formula	system	method	remark	result
complex of one oxygen vacancy and 2 hydrogen atoms near the a-Al₂O₃/a-InGa₃Zn₂O₈ interface	0.7 Å deep in a-Al₂O₃, measured from interface 1	HSE06	one site in one model; a lower structure may be missing; the passivant doesn't stay bonded at the defect; includes a wider rearrangement of the stack; an unsure charge correction; not checked against measurements	energy released on binding 2 free H atoms, for E_F = E_VBM of amorphous InGa₃Zn₂O₈ 11.22 eV; binding energy against dissociation into 2 free H atoms (positive = bound), at E_F = E_V + E_g/2 of amorphous InGa₃Zn₂O₈ 8.36 eV; total detachment energy of 2 H to free atoms, Fermi level at the conduction band edge of amorphous InGa₃Zn₂O₈ 5.50 eV
complex of one oxygen vacancy and 2 hydrogen atoms near the a-HfO₂/a-InGaZn₄O₇ interface	0.2 Å deep in a-HfO₂, measured from interface 1	r2SCAN	one site in one model; the defect moves or rebonds away from this site; a lower structure may be missing; a nearby site is lower; a lower state of another sort isn't counted; includes a wider rearrangement of the stack; not checked against measurements	energy released on binding 2 free H atoms at constant charge +2 3.94 eV
Si vacancy with added 2 H near the interface of Si3N4 on Si(001)	d_int = 3.8 Å (in Si, from interface #1)	HSE06	one site in one model; not checked against measurements	energy released on binding 2 free H atoms at constant charge +1 5.91 eV
complex of one oxygen vacancy and 2 hydrogen atoms near the a-Al₂O₃/a-InGaZn₄O₇ interface	2.2 Å deep in a-InGaZn₄O₇, measured from interface 1	r2SCAN	one site in one model; not checked against measurements	energy released on binding 2 free H atoms at constant charge 0 5.06 eV; total detachment energy of 2 H to free atoms, Fermi level at the conduction band edge of amorphous InGaZn₄O₇ 5.48 eV
an O vacancy with added 2 H near the interface of HfO2 on Si(001)	0.3 Å into the amorphous HfO2 from interface 1, the upper (001) face of Si against HfO2	HISS	one site in one model; not checked against measurements	energy released on binding 2 free H atoms at constant charge +1 4.62 eV
complex of one oxygen vacancy and 2 hydrogen atoms near the m-HfO₂(001)/a-SiO₂ interface	distance to interface 1 = 1.5 Å, in m-HfO₂	HSE06	one site in one model; the passivant doesn't stay bonded at the defect; includes a wider rearrangement of the stack; its depth differs with its charge; not checked against measurements	binding energy (positive if bound) relative to 2 free H atoms (Fermi level at the VBM of monoclinic HfO2) 10.63 eV
an O vacancy with added 2 H near the interface of amorphous Al2O3 on amorphous SiO2	0.6 Å into the amorphous Al2O3 from interface 1	HISS	one site in one model; includes a wider rearrangement of the stack; not checked against measurements	energy released on binding 2 free H atoms at constant charge +1 4.32 eV
O vacancy plus 2 H near the a-SiO₂/a-InGaZnO₄ heterointerface, model 2	1.3 Å deep in a-InGaZnO₄, measured from interface 2	HISS	one site in one model; a lower structure may be missing; not checked against measurements	energy released on binding 2 free H atoms at constant charge +2 5.73 eV
an O vacancy with added 2 H near the interface of amorphous HfO2 on amorphous InGaZnO4	5.7 Å into the amorphous HfO2 from interface 1	HSE06	one site in one model; a lower structure may be missing; not checked against measurements	energy released on binding 2 free H atoms at constant charge +2 4.56 eV
O vacancy with added 2 H near the interface of nitrided SiO2 on the polar faces of 4H-SiC	0.9 Å into the amorphous SiO2 from interface 1, the Si face, (0001), of 4H-SiC against nitrided SiO2	HISS	one site in one model; not checked against measurements	energy released on binding 2 free H atoms at constant charge +2 6.66 eV; energy released on binding 2 free H atoms at constant charge +1 5.63 eV; energy released on binding 2 free H atoms at constant charge 0 5.90 eV; binding energy (positive if bound) relative to 2 free H atoms (Fermi level at the VBM of 4H-SiC) 6.66 eV; binding energy (positive if bound) relative to 2 free H atoms (Fermi level at mid-gap of 4H-SiC) 5.90 eV; binding energy (positive if bound) relative to 2 free H atoms (Fermi level at the CBM of 4H-SiC) 5.90 eV
complex of one oxygen vacancy and 2 hydrogen atoms near the a-HfO₂/a-InGa₃Zn₂O₈ interface	2.5 Å deep in a-InGa₃Zn₂O₈, measured from interface 1	HISS	one site in one model; includes a wider rearrangement of the stack; a lower structure may be missing; not checked against measurements	energy released on binding 2 free H atoms at constant charge +2 5.99 eV
a regular Si-Si bond with added 2 H near the interface of SiO2 on Si(001)	0.2 Å into the amorphous SiO2 from interface 2	HISS	one site in one model; not checked against measurements	energy released on binding 2 free H atoms at constant charge 0 4.10 eV; binding energy (positive if bound) relative to 2 free H atoms (Fermi level at the VBM of Si) 4.10 eV; binding energy (positive if bound) relative to 2 free H atoms (Fermi level at mid-gap of Si) 4.10 eV; binding energy (positive if bound) relative to 2 free H atoms (Fermi level at the CBM of Si) 4.10 eV
complex of one oxygen vacancy and 2 hydrogen atoms near the a-HfO₂/a-In₃GaZn₂O₈ interface	0.1 Å deep in a-HfO₂, measured from interface 1	r2SCAN	one site in one model; a lower structure may be missing; the passivant doesn't stay bonded at the defect; a nearby site is lower; a lower state of another sort isn't counted; not checked against measurements	energy released on binding 2 free H atoms, for E_F = E_VBM of amorphous In₃GaZn₂O₈ 7.72 eV; binding energy against dissociation into 2 free H atoms (positive = bound), at E_F = E_V + E_g/2 of amorphous In₃GaZn₂O₈ 6.54 eV; total detachment energy of 2 H to free atoms, Fermi level at the conduction band edge of amorphous In₃GaZn₂O₈ 5.36 eV
complex of one oxygen vacancy and 2 hydrogen atoms near the a-Al₂O₃/a-InGaZnO₄ interface	2.0 Å deep in a-Al₂O₃, measured from interface 2	HSE06	one site in one model; a lower structure may be missing; the passivant doesn't stay bonded at the defect; includes a wider rearrangement of the stack; an unsure charge correction; its depth differs with its charge; not checked against measurements	energy released on binding 2 free H atoms, for E_F = E_VBM of amorphous InGaZnO₄ 10.12 eV; binding energy against dissociation into 2 free H atoms (positive = bound), at E_F = E_V + E_g/2 of amorphous InGaZnO₄ 7.50 eV; total detachment energy of 2 H to free atoms, Fermi level at the conduction band edge of amorphous InGaZnO₄ 4.88 eV
O vacancy with 2 added H atoms near the amorphous Al₂O₃/bixbyite In₂O₃(001) interface	in the bixbyite In₂O₃ region, d = 7.3 Å from interface 1	HISS	one site in one model; the passivant doesn't stay bonded at the defect; an unsure charge correction; not checked against measurements	binding energy (positive if bound) relative to 2 free H atoms (Fermi level at the VBM of bixbyite In2O3) 10.74 eV; binding energy (positive if bound) relative to 2 free H atoms (Fermi level at mid-gap of bixbyite In2O3) 7.19 eV
complex of one oxygen vacancy and 2 hydrogen atoms near the a-Al₂O₃/a-In₃GaZn₂O₈ interface	5.2 Å deep in a-Al₂O₃, measured from interface 1	HSE06	one site in one model; not checked against measurements	energy released on binding 2 free H atoms at constant charge +1 3.78 eV; energy released on binding 2 free H atoms at constant charge 0 5.44 eV